DFT results

NiCo4Te10 (C2/m, #12) was studied in GGA-PBEsol, where its G-modulus equals 34 GPa and its Young's modulus equals 89 GPa.
CsScC6Te2 (P21/m, #11) was studied in r2SCAN+rVV10, where its G-modulus equals 30 GPa and its Young's modulus equals 76 GPa.
KGa2RuO6 (Cmcm, #63) was studied in r2SCAN+rVV10, where its G-modulus equals 34 GPa and its Young's modulus equals 87 GPa.
Within r2SCAN+rVV10, PdTe5 (P2/m, #10) is found to have a G-modulus of 21 GPa and a Young's modulus of 53 GPa.
Within r²SCAN, rammelsbergite (nickel diarsenide) (Pnnm, #58) is found to have a G-modulus of 66 GPa and a Young's modulus of 169 GPa.
Within r2SCAN+U+rVV10, Fe4B6O13 (I-42m, #121) is found to have a G-modulus of 75 GPa and a Young's modulus of 198 GPa.
Within r2SCAN+rVV10, Ge2S3F (R3, #146) is found to have a G-modulus of 12 GPa and a Young's modulus of 32 GPa.
Within r2SCAN+rVV10, AgSbSe2 (silver antimony selenide) (R-3m, #166) is found to have a G-modulus of 24 GPa and a Young's modulus of 64 GPa.
Within r2SCAN+U+rVV10, MoSiO2(PO4) (P21/c, #14) is found to have a G-modulus of 59 GPa and a Young's modulus of 148 GPa.
Within r2SCAN+rVV10, GaHf2GeTe2 (P63/mmc, #194) is found to have a G-modulus of 40 GPa and a Young's modulus of 99 GPa.
Within r²SCAN, Hf7Ti2Ge2N8 (P-6m2, #187) is found to have a G-modulus of 139 GPa and a Young's modulus of 347 GPa.
CuAlGe2N4 (Pc) was studied in r²SCAN, where its G-modulus equals 105 GPa and its Young's modulus equals 266 GPa.
Within r²SCAN, NaPd7 (P63/mmc, #194) is found to have a G-modulus of 51 GPa and a Young's modulus of 137 GPa.
Ti12Ga5C6Te (P-6m2, #187) was studied in GGA-PBEsol, where its G-modulus equals 113 GPa and its Young's modulus equals 272 GPa.
AgAl3AsPS2 (Pmc21, #26) was studied in r²SCAN, where its G-modulus equals 29 GPa and its Young's modulus equals 77 GPa.
NbW2Se2S3Cl (R3m, #160) was studied in r2SCAN+rVV10, where its G-modulus equals 38 GPa and its Young's modulus equals 92 GPa.